Computed values

| Crystal | Symmetry | Method | Result | observed |
|---|---|---|---|---|
| MnTiO3 | R3c | r2SCAN+rVV10 | calculated density 4.75 g/cc; energy relative to competing phases 35 meV per atom; cohesive energy 6.23 eV per atom | density 4.68 g/cm³ (LiNbO3 structure (MnTiO3-II)) |
| BiMnO3 | Pnma | r2SCAN+U | calculated density 8.50 g/cc | BiMnO3 (perovskite): density 8.43 g/cm³ (from unit-cell volume) |
| Sm₂Pd₂Cd | P4/mbm | r2SCAN | calculated density 9.10 g/cc; energy relative to competing phases -15 meV per atom; N(EF) 0.66 per eV per atom | - |
| ZrS₂ | P4₂/nmc | optB86b-vdW | calculated density 3.10 g/cc; energy relative to competing phases 376 meV per atom | ZrS2 (hexagonal, P-3m1): density 3.82 g/cm³ (theoretical density) |